Simulation summary

According to DFT (r2SCAN), Co5Al4P2 [P-3m1] has a density of 5.94 g/cm³, an energy above competing phases of 135 meV/atom, a cohesive energy of 4.49 eV/atom and a states at Fermi level of 0.28 per eV per atom.
When IrS2 (Pnma) is measured, the density is 8.43 g/cm³ (300 K). At the optB86b-vdW level, IrS2 [P-3m1] shows a density of 8.23 g/cm³, an energy above competing phases of 121 meV/atom and a states at Fermi level of 0.48 per eV per atom.
At the r2SCAN+rVV10 level, Th3PaC4 [R-3m] shows a density of 10.96 g/cm³, an energy above competing phases of -3 meV/atom, a cohesive energy of 7.57 eV/atom and a states at Fermi level of 0.34 per eV per atom.
According to DFT (r2SCAN), Ba31O30(OH)Cl [I4mm] has a density of 5.77 g/cm³, an energy above competing phases of 26 meV/atom and a cohesive energy of 5.13 eV/atom.